Computed values

Compound  Space group  Theory  Remark  Result
Pb₂STe  P4/mmm  DFT (r2SCAN)  -  B0 48 GPa
Sr₂Os₄GeP₃  Amm2  hybrid DFT (HSE06)  doubtful: it includes the strain energy of another functional's geometry  E_form -0.63 eV per atom
AgAlSiSe4  I-4  SCAN  -  E_form -0.61 eV per atom
Pb₃CdSe₂Te₂  R3̄m  SevenNet-0 (machine-learned potential)  -  B0 43 GPa